GeSiO4 in C2, at 12 GPa
functional: LDA
cell volume per atom: 11.2 Å³ per atom